First-principles data

SrLa2H8 (space group Immm) by r²SCAN → volume 12 Å³ per atom
Tl<sub>3</sub>AtF<sub>2</sub> (space group P2<sub>1</sub>/m, monoclinic) by r2SCAN+rVV10 → volume 28 Å³ per atom
SrIrZn2 (space group R3m) by r²SCAN → volume 22 Å³ per atom
Y2Mn4Ga3C3 (space group C2) by r²SCAN → volume 14 Å³ per atom
Co<sub>2</sub>BaCsBr<sub>8</sub> (space group P-1, triclinic) by r2SCAN+U+rVV10 → volume 35 Å³ per atom
Al<sub>2</sub>Ga<sub>3</sub>Ca<sub>3</sub> (space group Cmcm, orthorhombic) by r²SCAN → volume 23 Å³ per atom
InNi<sub>2</sub>Sr (space group R3m, rhombohedral) by r²SCAN → volume 22 Å³ per atom
SnAg<sub>2</sub>YS<sub>4</sub> (space group P2/m, monoclinic) by r²SCAN → volume 21 Å³ per atom
Mg6PtGa (space group I4/mmm) by r²SCAN → volume 19 Å³ per atom
BaNiPuO6 (space group C2/c) by r2SCAN+U → volume 15 Å³ per atom
AlCr<sub>3</sub>Ta<sub>2</sub> (space group R-3m, rhombohedral) by r²SCAN → volume 14 Å³ per atom
BaAg2F8 (space group I-4) by r²SCAN → volume 16 Å³ per atom